At the r²SCAN level, AsB₃O₆ in C2, no. 5 shows a density of 3.151 g/cm³, a mean distance to the nearest neighbour of 1.409 Å, a lattice constant c of 6.280 Å, a β of the conventional cell of 105.7 ° and a mean distance from the As site to its 6 nearest neighbours of 2.245 Å.